Relaxed structures from a DFT study of NiCl2 adsorbed on Ni-terminated δ-Ni2Si(100) (axes b < a < c) precovered with 13.4 Si per nm²

They can include metastable forms and reference structures, such as a clean host or a free molecule. Learned potentials proposed many of the starting structures, and made any amorphous part.

A slab (Cl2Ni49Si38), relaxed in rev-vdW-DF2 with the first 32 atoms held:
89
Lattice="10.2355 0 0 -0.551 10.2207 0 0 0 25" pbc="T T F"
Ni 0.311 1.679 6
Ni 7.85 4.234 6
Ni 5.154 6.789 6
Ni 2.457 9.344 6
Ni 4.737 0.949 6.646
Ni 2.041 3.504 6.646
Ni 9.58 6.059 6.646
Ni 6.883 8.614 6.646
Si 9.008 0.055 6.872
Si 6.311 2.61 6.872
Si 3.615 5.165 6.872
Si 0.918 7.72 6.872
Si 2.542 1.332 7.232
Si -0.155 3.887 7.232
Si 7.384 6.443 7.232
Si 4.687 8.998 7.232
Ni 8.507 2.226 7.459
Ni 5.81 4.782 7.459
Ni 3.114 7.337 7.459
Ni 0.417 9.892 7.459
Ni 6.777 0.401 8.104
Ni 4.081 2.956 8.104
Ni 1.384 5.511 8.104
Ni 8.923 8.067 8.104
Ni 0.762 2.154 8.508
Ni 8.3 4.709 8.508
Ni 5.604 7.264 8.508
Ni 2.907 9.819 8.508
Ni 9.268 0.329 9.154
Ni 6.571 2.884 9.154
Ni 3.874 5.439 9.154
Ni 1.178 7.994 9.154
Si 5.008 1.228 9.306
Si 2.299 3.78 9.297
Si 9.845 6.329 9.299
Si 7.144 8.899 9.3
Si 8.769 2.502 9.692
Si 6.082 5.039 9.726
Si 3.371 7.621 9.716
Si 0.666 10.183 9.71
Ni 2.805 1.61 9.904
Ni 0.092 4.147 9.94
Ni 7.652 6.719 9.884
Ni 4.952 9.284 9.916
Ni 4.572 3.439 10.645
Ni 1.842 5.982 10.576
Ni 7.286 0.942 10.684
Ni 9.388 8.599 10.657
Ni 5.104 6.734 11.029
Ni 0.18 1.593 11.146
Ni 2.381 9.315 11.064
Ni 7.781 4.082 11.156
Ni 6.867 8.548 11.544
Ni 4.71 0.925 11.564
Ni 2.024 3.449 11.562
Ni 9.509 6.043 11.566
Si 0.864 7.645 11.909
Si 3.53 5.1 11.956
Si 2.506 1.28 12.136
Si 6.243 2.526 12.108
Si 7.296 6.343 12.098
Si 8.382 10.19 12.084
Si 10.023 3.827 12.198
Si 4.649 8.945 12.158
Ni 3.102 7.322 12.463
Ni 5.715 4.798 12.568
Ni 0.444 9.846 12.651
Ni 8.488 2.209 12.878
Ni 1.297 5.468 13.019
Ni 6.707 0.264 13.061
Ni 4.03 2.787 13.231
Ni 8.694 7.901 13.216
Si 0.338 1.597 13.77
Si 7.639 4.12 13.863
Si 2.28 9.125 13.933
Si 9.394 5.845 14.047
Si 4.88 6.508 14.025
Si 4.552 0.68 14.092
Si 1.957 3.393 14.071
Si 6.551 8.347 14.068
Si 2.556 6.84 14.689
Si -0.383 9.165 14.701
Si 5.32 4.098 14.795
Si 8.207 1.269 14.979
Si 1.04 5.178 15.462
Si 5.807 10.143 15.524
Ni -0.008 0.774 15.834
Cl 1.984 0.92 16.724
Cl 8.811 2.588 16.676

A slab (Cl2Ni49Si38), relaxed in rev-vdW-DF2 with the first 32 atoms held:
89
Lattice="10.2355 0 0 -0.551 10.2207 0 0 0 25" pbc="T T F"
Ni 0.311 1.679 6
Ni 7.85 4.234 6
Ni 5.154 6.789 6
Ni 2.457 9.344 6
Ni 4.737 0.949 6.646
Ni 2.041 3.504 6.646
Ni 9.58 6.059 6.646
Ni 6.883 8.614 6.646
Si 9.008 0.055 6.872
Si 6.311 2.61 6.872
Si 3.615 5.165 6.872
Si 0.918 7.72 6.872
Si 2.542 1.332 7.232
Si -0.155 3.887 7.232
Si 7.384 6.443 7.232
Si 4.687 8.998 7.232
Ni 8.507 2.226 7.459
Ni 5.81 4.782 7.459
Ni 3.114 7.337 7.459
Ni 0.417 9.892 7.459
Ni 6.777 0.401 8.104
Ni 4.081 2.956 8.104
Ni 1.384 5.511 8.104
Ni 8.923 8.067 8.104
Ni 0.762 2.154 8.508
Ni 8.3 4.709 8.508
Ni 5.604 7.264 8.508
Ni 2.907 9.819 8.508
Ni 9.268 0.329 9.154
Ni 6.571 2.884 9.154
Ni 3.874 5.439 9.154
Ni 1.178 7.994 9.154
Si 4.991 1.226 9.295
Si 2.31 3.78 9.318
Si 9.844 6.336 9.294
Si 7.14 8.887 9.275
Si 8.777 2.493 9.742
Si 6.081 5.058 9.681
Si 0.684 10.181 9.664
Si 3.354 7.605 9.76
Ni 2.801 1.61 9.943
Ni 0.104 4.152 9.907
Ni 7.655 6.726 9.899
Ni 4.937 9.269 9.905
Ni 7.223 0.897 10.59
Ni 1.819 5.968 10.589
Ni 4.577 3.481 10.663
Ni 9.447 8.597 10.682
Ni 7.763 4.191 11.099
Ni 5.138 6.68 11.055
Ni 2.3 9.335 11.113
Ni 0.31 1.532 11.169
Ni 6.841 8.575 11.54
Ni 4.719 0.933 11.561
Ni 2.061 3.463 11.588
Ni 9.533 6.062 11.553
Si 8.392 10.207 11.925
Si 6.253 2.566 12.004
Si 3.603 5.107 12.056
Si 7.298 6.37 12.122
Si 0.829 7.661 12.059
Si 4.593 8.962 12.149
Si 2.5 1.25 12.19
Si -0.162 3.895 12.15
Ni 3.069 7.303 12.351
Ni 8.533 2.237 12.469
Ni 5.796 4.767 12.779
Ni 0.435 9.835 12.94
Ni 6.757 0.356 13.038
Ni 1.351 5.455 13.043
Ni 3.997 2.752 13.238
Ni 8.769 7.887 13.2
Si 0.181 1.649 13.816
Si 6.441 8.278 13.821
Si 7.749 4.046 13.886
Si 2.464 9.077 13.857
Si 4.675 0.68 14.099
Si 1.922 3.393 14.104
Si 9.452 5.837 14.076
Si 5.133 6.356 14.564
Si 2.746 6.819 14.643
Si 8.064 1.739 14.681
Si 9.27 9.566 14.718
Si 5.269 3.849 14.867
Si 6.645 0.067 15.49
Si 1.138 5.264 15.475
Ni 7.574 8.51 15.668
Cl 6.445 6.62 16.511
Cl -0.329 9.155 16.728

A slab (Cl2Ni49Si38), relaxed in rev-vdW-DF2 with the first 32 atoms held:
89
Lattice="10.2355 0 0 -0.551 10.2207 0 0 0 25" pbc="T T F"
Ni 0.311 1.679 6
Ni 7.85 4.234 6
Ni 5.154 6.789 6
Ni 2.457 9.344 6
Ni 4.737 0.949 6.646
Ni 2.041 3.504 6.646
Ni 9.58 6.059 6.646
Ni 6.883 8.614 6.646
Si 9.008 0.055 6.872
Si 6.311 2.61 6.872
Si 3.615 5.165 6.872
Si 0.918 7.72 6.872
Si 2.542 1.332 7.232
Si -0.155 3.887 7.232
Si 7.384 6.443 7.232
Si 4.687 8.998 7.232
Ni 8.507 2.226 7.459
Ni 5.81 4.782 7.459
Ni 3.114 7.337 7.459
Ni 0.417 9.892 7.459
Ni 6.777 0.401 8.104
Ni 4.081 2.956 8.104
Ni 1.384 5.511 8.104
Ni 8.923 8.067 8.104
Ni 0.762 2.154 8.508
Ni 8.3 4.709 8.508
Ni 5.604 7.264 8.508
Ni 2.907 9.819 8.508
Ni 9.268 0.329 9.154
Ni 6.571 2.884 9.154
Ni 3.874 5.439 9.154
Ni 1.178 7.994 9.154
Si 5 1.222 9.275
Si 2.299 3.784 9.28
Si 9.843 6.336 9.283
Si 7.149 8.893 9.328
Si 8.752 2.509 9.738
Si 6.067 5.069 9.691
Si 3.38 7.606 9.697
Si 0.693 10.145 9.719
Ni 2.81 1.611 9.877
Ni 0.099 4.165 9.906
Ni 7.638 6.719 9.917
Ni 4.94 9.256 9.924
Ni 7.212 0.88 10.583
Ni 9.422 8.532 10.638
Ni 4.587 3.49 10.694
Ni 1.863 6.058 10.654
Ni 0.293 1.613 11.016
Ni 7.719 4.193 11.135
Ni 5.023 6.643 11.199
Ni 2.371 9.179 11.158
Ni 4.657 0.947 11.53
Ni 2.003 3.436 11.494
Ni 9.561 6.034 11.533
Ni 6.824 8.528 11.605
Si 8.356 10.171 11.907
Si 6.243 2.535 12.009
Si 3.507 5.064 12.022
Si 2.43 1.233 12.102
Si 7.347 6.359 12.146
Si 0.841 7.621 12.147
Si -0.187 3.834 12.161
Si 4.595 8.943 12.156
Ni 8.541 2.152 12.414
Ni 0.296 9.894 12.561
Ni 5.823 4.732 12.864
Ni 3.083 7.317 12.88
Ni 6.643 0.344 13.02
Ni 1.348 5.347 13.05
Ni 3.73 2.831 13.199
Ni 8.827 7.909 13.23
Si 5.198 6.83 13.706
Si 7.805 4.018 13.787
Si 4.432 0.681 13.892
Si 2.176 9.188 13.876
Si 0.008 1.332 14.028
Si 9.452 5.811 14.004
Si 6.788 8.631 14.173
Si 1.752 2.98 14.504
Si 7.982 1.818 14.675
Si 4.607 4.292 14.743
Si 2.899 5.962 14.735
Si -0.12 9.183 14.802
Si 6.367 0.345 15.469
Si 0.903 5.033 15.512
Ni 4.688 2.05 15.55
Cl 2.45 1.934 16.428
Cl 5.526 3.991 16.695

A slab (Cl2Ni49Si38), relaxed in rev-vdW-DF2 with the first 32 atoms held:
89
Lattice="10.2355 0 0 -0.551 10.2207 0 0 0 25" pbc="T T F"
Ni 0.311 1.679 6
Ni 7.85 4.234 6
Ni 5.154 6.789 6
Ni 2.457 9.344 6
Ni 4.737 0.949 6.646
Ni 2.041 3.504 6.646
Ni 9.58 6.059 6.646
Ni 6.883 8.614 6.646
Si 9.008 0.055 6.872
Si 6.311 2.61 6.872
Si 3.615 5.165 6.872
Si 0.918 7.72 6.872
Si 2.542 1.332 7.232
Si -0.155 3.887 7.232
Si 7.384 6.443 7.232
Si 4.687 8.998 7.232
Ni 8.507 2.226 7.459
Ni 5.81 4.782 7.459
Ni 3.114 7.337 7.459
Ni 0.417 9.892 7.459
Ni 6.777 0.401 8.104
Ni 4.081 2.956 8.104
Ni 1.384 5.511 8.104
Ni 8.923 8.067 8.104
Ni 0.762 2.154 8.508
Ni 8.3 4.709 8.508
Ni 5.604 7.264 8.508
Ni 2.907 9.819 8.508
Ni 9.268 0.329 9.154
Ni 6.571 2.884 9.154
Ni 3.874 5.439 9.154
Ni 1.178 7.994 9.154
Si 5.005 1.22 9.289
Si 2.304 3.791 9.299
Si 9.845 6.337 9.29
Si 7.145 8.892 9.31
Si 8.749 2.512 9.732
Si 6.058 5.066 9.7
Si 3.384 7.601 9.694
Si 0.699 10.14 9.723
Ni 2.812 1.616 9.866
Ni 0.108 4.163 9.902
Ni 7.637 6.714 9.912
Ni 4.938 9.248 9.939
Ni 7.202 0.895 10.577
Ni 9.422 8.528 10.638
Ni 4.565 3.486 10.681
Ni 1.874 6.051 10.661
Ni 0.277 1.608 11.007
Ni 7.706 4.185 11.139
Ni 5.028 6.661 11.221
Ni 2.374 9.134 11.179
Ni 4.641 0.909 11.537
Ni 1.997 3.42 11.543
Ni 9.548 6.02 11.523
Ni 6.858 8.525 11.579
Si 8.365 10.194 11.885
Si 6.203 2.511 12.024
Si 3.495 5.075 12.038
Si 2.428 1.188 12.06
Si 10.01 3.836 12.138
Si 7.332 6.331 12.144
Si 0.842 7.603 12.153
Si 4.622 8.944 12.189
Ni 8.51 2.17 12.421
Ni 0.296 9.883 12.565
Ni 5.755 4.675 12.791
Ni 3.127 7.318 12.923
Ni 6.675 0.359 13.002
Ni 1.267 5.384 13.051
Ni 3.806 2.731 13.175
Ni 8.878 7.857 13.205
Si 7.743 4.003 13.845
Si 5.24 6.798 13.81
Si 2.23 9.23 13.862
Si 4.539 0.732 14.037
Si -0.015 1.332 14.029
Si 1.623 3.187 14.001
Si 6.847 8.593 14.059
Si 9.237 5.863 14.321
Si 7.938 1.76 14.678
Si 2.804 6.005 14.749
Si 4.343 4.212 14.75
Si -0.085 9.169 14.792
Ni 6.279 5.266 15.159
Si 6.429 0.11 15.454
Si 0.875 4.952 15.512
Cl 7.884 6.266 16.358
Cl 5.049 3.709 16.727

A slab (Cl2Ni49Si38), relaxed in rev-vdW-DF2 with the first 32 atoms held:
89
Lattice="10.2355 0 0 -0.551 10.2207 0 0 0 25" pbc="T T F"
Ni 0.311 1.679 6
Ni 7.85 4.234 6
Ni 5.154 6.789 6
Ni 2.457 9.344 6
Ni 4.737 0.949 6.646
Ni 2.041 3.504 6.646
Ni 9.58 6.059 6.646
Ni 6.883 8.614 6.646
Si 9.008 0.055 6.872
Si 6.311 2.61 6.872
Si 3.615 5.165 6.872
Si 0.918 7.72 6.872
Si 2.542 1.332 7.232
Si -0.155 3.887 7.232
Si 7.384 6.443 7.232
Si 4.687 8.998 7.232
Ni 8.507 2.226 7.459
Ni 5.81 4.782 7.459
Ni 3.114 7.337 7.459
Ni 0.417 9.892 7.459
Ni 6.777 0.401 8.104
Ni 4.081 2.956 8.104
Ni 1.384 5.511 8.104
Ni 8.923 8.067 8.104
Ni 0.762 2.154 8.508
Ni 8.3 4.709 8.508
Ni 5.604 7.264 8.508
Ni 2.907 9.819 8.508
Ni 9.268 0.329 9.154
Ni 6.571 2.884 9.154
Ni 3.874 5.439 9.154
Ni 1.178 7.994 9.154
Si 5.002 1.218 9.299
Si 2.302 3.789 9.3
Si 9.85 6.338 9.307
Si 7.141 8.891 9.298
Si 8.764 2.51 9.716
Si 6.06 5.072 9.71
Si 3.376 7.612 9.692
Si 0.689 10.149 9.726
Ni 2.81 1.609 9.884
Ni 0.11 4.173 9.916
Ni 7.647 6.72 9.904
Ni 4.934 9.257 9.94
Ni 7.235 0.872 10.576
Ni 9.414 8.549 10.645
Ni 4.547 3.489 10.657
Ni 1.892 6.053 10.685
Ni 0.263 1.624 11.028
Ni 7.774 4.204 11.066
Ni 5.022 6.702 11.146
Ni 2.388 9.192 11.155
Ni 2.024 3.438 11.544
Ni 4.666 0.932 11.566
Ni 9.553 6.035 11.565
Ni 6.866 8.559 11.563
Si 6.258 2.534 11.911
Si 8.372 10.211 11.954
Si 2.454 1.233 12.098
Si 3.54 5.08 12.082
Si 7.348 6.391 12.137
Si 0.85 7.636 12.11
Si -0.193 3.835 12.159
Si 4.63 8.937 12.199
Ni 8.496 2.21 12.462
Ni 0.321 9.909 12.567
Ni 5.838 4.735 12.654
Ni 3.094 7.32 12.878
Ni 6.689 0.358 13.02
Ni 1.315 5.374 13.062
Ni 3.851 2.791 13.216
Ni 8.873 7.897 13.233
Si 5.18 6.708 13.771
Si 7.677 4.014 13.928
Si 2.245 9.231 13.862
Si 4.551 0.735 14.047
Si 0.038 1.396 14.027
Si 1.708 3.235 14.068
Si 9.397 5.79 14.093
Si 6.799 8.505 14.071
Si 7.949 1.732 14.689
Si 5.006 4.056 14.701
Si -0.071 9.209 14.795
Si 2.815 6.379 14.98
Si 6.432 0.069 15.463
Si 0.966 5.031 15.524
Ni 4.838 5.886 15.835
Cl 6.827 6.031 16.73
Cl 3.412 7.7 16.674
